| Formula | Symmetry | System | Functional | Remark | Result |
|---|---|---|---|---|---|
| intermetallic Pd3Ni7 | P-6m2, no. 187 | - | BEEF-vdW | - | density of states within about 0.4 eV of the Fermi level 1.608 states/eV per atom; spin polarisation near the Fermi level -61.73 %; largest spin moment on one atom 0.736 μB |
| Ta2VO6 (tantalum vanadium oxide) | P42/mnm, no. 136 | copper dopant on a vanadium site, sublattice concentration 1/4 | r²SCAN | not the ground state | net spin moment of the cell 8 μB; largest spin moment on one atom 2.068 μB |
| Li2RaSiS4 | I-42m, no. 121 | - | GGA-PBEsol | - | elastic constant C13 29.60 GPa; elastic constant C33 60.34 GPa; elastic constant C44 18.27 GPa; Poisson's ratio (Hill average) 0.297; longitudinal speed of sound in a polycrystal 4.400 km/s; transverse speed of sound in a polycrystal 2.365 km/s |
| intermetallic Ti5Co6Cu | Immm, no. 71 | - | HSE | - | density of states within about 0.4 eV of the Fermi level 0.425 states/eV per atom |
| intermetallic Ti5Ni7 | P-3m1, no. 164 | (10-10) face, 8.2 Å thick | PET-OMat-S (machine-learned potential) | - | surface energy 2.07 J/m2 |
| PdAgF4 (palladium silver fluoride) | P21/c, no. 14 | (001) face, 5.6 Å thick | GGA-PBEsol | - | work function 6.85 eV |
| NiAs-type PtSn | P63/mmc | Hf substituting for Sn, 1 in 16 | GGA-PBEsol | - | density of states within about 0.4 eV of the Fermi level 0.353 states/eV per atom |
| MgZn3Se2Te2 | Cmm2, no. 35 | - | GGA-PBEsol | - | volume 26.2 Å³/atom |
| intermetallic SrMgZn | P-6m2, no. 187 | (11-20) face, 12.0 Å thick | LDA | doubtful: it includes the strain energy of another functional's geometry | surface energy 0.70 J/m2 |
| Nb3GaC2 (niobium gallium carbide) | P63/mmc, no. 194 | silicon dopant on a gallium site, sublattice concentration 1/8 | HSE | - | density of states within about 0.4 eV of the Fermi level 0.215 states/eV per atom |
| B20 NiSi | - | magnesium dopant on a nickel site, sublattice concentration 1/16 | LDA | - | density of states within about 0.4 eV of the Fermi level 0.406 states/eV per atom |
| Ta4CN3 | P-6m2, no. 187 | (11-20) face, 4.4 Å thick | HSE | - | calculated band gap 0.00 eV |
| BiTeO4 | P1, no. 1 | lead dopant on a bismuth site (site 3 of 3), sublattice concentration 1/8 | GGA-PBEsol | doubtful | net spin moment of the cell 0.333 μB; largest spin moment on one atom 0.056 μB |
| CsHg2InSe4 (cesium mercury indium selenide) | I222, no. 23 | (100) face, 13.7 Å thick | WC | doubtful: it includes the strain energy of another functional's geometry | surface energy 0.33 J/m2 |
| ZrNi12 | I4/mmm | neutral Zr-on-Ni antisite (10-fold site), 26-atom cell | GGA-PBEsol | - | density of states within about 0.4 eV of the Fermi level 1.482 states/eV per atom; spin polarisation near the Fermi level -20.37 %; net spin moment of the cell 4.332 μB; largest spin moment on one atom 0.331 μB |
| MgTi2Mo | P4/mmm | - | optPBE-vdW | - | elastic Debye temperature 312.2 K |
| intermetallic MoWPt2 | C2/m, no. 12 | - | PET-OMAD-S (machine-learned potential) | - | formation energy -0.31 eV/atom |
| intermetallic Ag7Au2Cu | Pm, no. 6 | - | r2SCAN+SOC | doubtful: it includes the strain energy of another functional's geometry | formation energy -0.01 eV/atom |
| NiAs-type PdTe | - | (10-10) face, 7.2 Å thick | SOGGA | - | surface energy 0.58 J/m2 |
| BaPdSi3 | I4mm | (100) surface, 6.6 Å film | LDA | - | calculated band gap 0.00 eV |
| intermetallic MgCu6Al | P-6m2, no. 187 | mercury dopant on an aluminum site, sublattice concentration 1/6 | r2SCAN+SOC | - | density of states within about 0.4 eV of the Fermi level 0.286 states/eV per atom |
| Hf2TaSe3Te3 | P3m1, no. 156 | neutral native tellurium interstitial, 36-atom cell, μ_i = μ_i(pure element) | LDA | doubtful: it includes the strain energy of another functional's geometry | formation energy 1.25 eV |
| Ba2CuAsO | P21/m, no. 11 | - | GGA-PBEsol | - | hole mass (harmonic mean over directions) 0.376 m_e; shear modulus (Hill average) 28.28 GPa; Young's modulus (Hill average) 72.33 GPa; Poisson's ratio (Hill average) 0.279; longitudinal speed of sound in a polycrystal 3.920 km/s; transverse speed of sound in a polycrystal 2.170 km/s |
| intermetallic IrCo5 | Cm, no. 8 | (010) face, 6.4 Å thick | GGA-PBEsol | - | density of states within about 0.2 eV of the Fermi level 1.092 states/eV per atom; spin polarisation near the Fermi level -56.80 %; largest spin moment on one atom 1.972 μB |
| MgHgZn2S4 | I-42m | Sb substituting for S, 1 in 16 | optB88-vdW | - | calculated widest gap near the Fermi level 0.714 eV; calculated gap between filled and empty levels 0.000 eV |
| L10 NbIr | - | lutetium dopant on a niobium site, sublattice concentration 1/16 | HSE | - | density of states within about 0.4 eV of the Fermi level 0.656 states/eV per atom |
| Pb4AsI5 | P-1, no. 2 | neutral lead vacancy (next to 1 As and 5 I), 30-atom cell, μ_i = μ_i(pure element) | MS-PBEl | doubtful: it includes the strain energy of another functional's geometry | formation energy 1.82 eV |
| SrCaIr2Si2 (strontium calcium iridium silicide) | P4mm, no. 99 | nickel dopant on an iridium site, sublattice concentration 1/8 | LDA | - | density of states within about 0.4 eV of the Fermi level 0.501 states/eV per atom |
| In6Ga2TeSe7 | - | silicon dopant on an indium site (site 3 of 6) in a sheet, sublattice concentration 1/12 | r2SCAN+D3(BJ) | doubtful | work function 3.77 eV |
| intermetallic Mg4PdZn2 | R-3m, no. 166 | lead dopant on a magnesium site (7-fold site), sublattice concentration 1/16 | r²SCAN | - | lattice constant a 4.567 Å; lattice constant c 21.92 Å; mean distance from the doped site to its 7 nearest neighbours 2.891 Å; change in volume per atom 2.150 % |
| intermetallic Y2CoAl | P4/mmm, no. 123 | (110) face, 7.2 Å thick | r²SCAN | - | work function 3.72 eV |
| VW | Fd-3m | - | r²SCAN | - | lattice constant a 6.155 Å; density 13.38 g/cm³; mean distance to the nearest neighbour 2.665 Å; shortest distance between two atoms 2.665 Å |